Computed values

Calculations on surface-bound CCCC on silicon-terminated CoSi2(111) with r2SCAN+rVV10//rev-vdW-DF2 (remark: the same calculation in rev-vdW-DF2 missed its lab check; the surface itself rearranges) yield an energy of formation from CH4(g) and H2(g) of 8.52 eV.

With HSE06, we obtain for interstitial O in amorphous InGaZnO4 (cooled at 270 K/ps) (at a site where it rests at charge 0 as a peroxide ion, with O bonded to In at 2.16 Å, In at 2.19 Å, Zn at 2.37 Å, and O bonded to Zn at 1.96 Å, Zn at 2.06 Å, Fermi level at the conduction band minimum, against ½O2) (remark: a learned potential made the glass; not checked against measurements, and a related check on crystals missed; one site in one model) an E_form, charge state 0 of 0.74 eV and an E_form, charge state -2 of -1.04 eV.